BaCaAu5Si2 [P4/mmm] | r2SCAN meta-GGA | occupation n_5p per Ba atom: 6.0 | occupied Ba 5p band centre relative to EF: -14.39 eV | occupation n_5d per Au atom: 9.7 | occupied Au 5d band centre relative to EF: -4.97 eV | occupation n_3p per Si atom: 3.5 | occupied Si 3p band centre relative to EF: -3.61 eV
(NH4)2Fe(C2O4)Cl3·2H2O [P2_1/m] | r2SCAN+U+rVV10 shifted to the HSE06 gap | energy at which direct absorption first reaches 1 per micrometre: 3.68 eV | calculated absorption threshold measured from the band-gap energy: 0.15 eV | energy at which direct absorption first reaches 10 per micrometre: 3.83 eV | α_dir(589 nm): 0.00 per μm | maximum theoretical PV efficiency for a 0.5-micrometer-thick absorber (direct absorption only): 0.7 %
Ba3NiRu2O9 [P-3m1] | r2SCAN+U | hole effective mass in the ab plane: 3.4 m_0 | hole effective mass along c: 30 m_0
K2PaPuO6 [P4/mmm] | r2SCAN+U | ΔEf: -3.11 eV atom⁻¹